Ca2MgS3 in #164, (10-10)-oriented surface, 10.1 Å film / r2SCAN+rVV10 / ionization potential 5.3 eV
BiIn2Sb3Te9 in #8, 2D slab, 1 layer / r2SCAN+D3(BJ) / ionization potential 5.1 eV
ordered SnSSe0.5Te0.5 in #6, 2D slab, 1 layer / r2SCAN+rVV10 (remark: doubtful) / ionization potential 5.9 eV
SnTeS4 in P2/m, sheet, 1 layer / DFT (LDA) / ionization potential 6.0 eV
Ba2MgBi2 in #36, (110)-oriented surface, 9.6 Å film / DFT-PBEsol / ionization potential 2.9 eV
WSTe, 2D slab / HISS / ionization potential 5.5 eV
CsAuF6 (cesium hexafluoroaurate(V)) in #148, (11-20)-oriented surface, 11.9 Å film / DFT-PBEsol / ionization potential 8.7 eV
GaB3N3P in P3m1, (11-20) surface, 7.2 Å film / DFT-PBEsol / ionization potential 4.7 eV